HSE run on Cu7Ag (P4/mmm, No. 123) finished: E_form = 0.04 eV atom⁻¹
rev-vdW-DF2 run on AuCu3N (Pm-3m, No. 221) finished: E_form = 0.15 eV atom⁻¹
TM run on RuPdSi2 (Pmc21) finished: E_form = -0.69 eV atom⁻¹
r²SCAN run on Ti2Si (P63/mmc, No. 194) finished: E_form = -0.67 eV atom⁻¹
GGA-PBEsol run on Cd3ZnMg2Se3Te3 (Cm, No. 8) finished: E_form = -0.64 eV atom⁻¹
optPBE-vdW run on Bi3AsSe3Te3 (R3m, No. 160) finished: E_form = -0.25 eV atom⁻¹
r²SCAN run on GaAl3B2As6 (P3m1) finished: E_form = -0.24 eV atom⁻¹
r²SCAN run on CsCaSbCl6 (P312) finished: E_form = -1.89 eV atom⁻¹
GGA-PBEsol run on Cs4H4TeS3 (Cm) finished: E_form = -0.64 eV atom⁻¹
PET-OMat-S (machine-learned potential) run on TiWC2 (P31m, No. 157) finished: E_form = -0.04 eV atom⁻¹
r²SCAN run on TiTa2Si2C5 (P3m1) finished: E_form = -0.20 eV atom⁻¹
PET-OMat-S (machine-learned potential) run on NbGeAs (I4mm, No. 107) finished: E_form = -0.37 eV atom⁻¹
WC run on Bi2CdSr2 (Cmc21, No. 36) finished: E_form = -0.80 eV atom⁻¹
GGA-PBEsol run on Sr3Sc2O7 (I4/mmm) finished: E_form = -2.84 eV atom⁻¹
LDA run on L12 PtNi3 (Pm-3m) finished: E_form = -0.05 eV atom⁻¹
PET-OMat-S (machine-learned potential) run on NiCoPd2Ca2P4 (C222, No. 21) finished: E_form = -0.80 eV atom⁻¹